First-principles data

- InNi$_{2}$Sb in Pmn2$_{1}$: GGA-PBEsol formation enthalpy -0.2 eV atom⁻¹
- Sc$_{6}$YN$_{7}$ in R-3m: GGA-PBEsol formation enthalpy -2.0 eV atom⁻¹
- LaTeO in Cmce: GGA-PBE formation enthalpy -2.4 eV atom⁻¹
- Ga$_{2}$Sc$_{2}$Mg in P4/mbm: revPBE (remark: doubtful: it includes the strain energy of another functional's geometry) formation enthalpy -0.5 eV atom⁻¹